When PaGeSe3 in Pmc21 is calculated with r2SCAN+rVV10, the magnetic moment is 0.00 μB per atom.
When Ca2AgPuO6 in C2/m is calculated with DFT-r2SCAN, the magnetic moment is 0.00 μB per atom.